| formula | symmetry | case | method | remark | substitutional energy [eV] |
|---|---|---|---|---|---|
| ordered Si₀.₅Ge₀.₅ | #156 | S atom occupying a Ge lattice site (S_Ge) (site 3 of 6), substitution level 1/18 | DFT (PBEsol) | doubtful: it includes the strain energy of another functional's geometry | 1.1 |
| Sr3LaSi8 | R32 | As substituting for Si (site 1 of 2), 1 in 16 | PET-MAD-S 1.6 (machine-learned potential) | - | -0.3 |